First-principles data

r2SCAN+rVV10 run on ThTe2 [P-3m1, no. 164] finished: calculated band gap = 1.73 eV
r²SCAN run on Ti4Au6N3 [P4/mmm, no. 123] (remark: the magnetic order is undecided) finished: net magnetic moment = 0.00 μB per atom
r²SCAN run on LaTaO4 [P2/c, no. 13] finished: net magnetic moment = 0.00 μB per atom
r²SCAN run on CdAl3PbAs5 [R3m], (0001) surface finished: surface energy = 0.07 J/m²
r²SCAN run on Ba3Pt7Ag8 [P-62m, no. 189], (10-10) slab finished: surface energy = 1.08 J/m²
r²SCAN run on Mn2Al3 [P4_132, no. 213] finished: bulk modulus = 85 GPa
GGA-PBEsol run on Mg2RhSb3O10(OH)2 [P-1, no. 2] finished: shear modulus = 47 GPa, Young's modulus = 118 GPa
r2SCANh run on Sr3Bi2Al2O3 [P3, no. 143] finished: volume = 27.2 Å³ per atom
r²SCAN run on Hf2Ti2N3 [C2/m] finished: density = 9.79 g/cm³, energy above competing phases = 0 meV/atom, cohesive energy = 6.98 eV/atom, states at Fermi level = 0.42 per eV per atom
r²SCAN run on SmTc2Si2 [I4/mmm, no. 139], (112) slab finished: surface energy = 1.80 J/m²
r²SCAN run on Li8Hf7N12 [C2/m] finished: density = 8.61 g/cm³, cohesive energy = 5.80 eV/atom
r²SCAN run on GdHf7O15F [P1, no. 1] finished: volume = 11.9 Å³ per atom